Rh2PtCu2Al3 (Cmm2) by PBEsol -> formation energy -0.57 eV per atom
Ti2Pt2PbSi (P-4m2) by HSE06 -> formation energy -0.86 eV per atom
Sr3AsIBr2 (P4/mmm) by r2SCAN -> formation energy -2.08 eV per atom
HfSn4S6Se4 (P3m1), -1.5% equibiaxial strain in (0001) by PET-OMat-S+D3(BJ) (machine-learned potential) (remark: without LO-TO splitting) -> highest zone-center phonon 356 cm⁻¹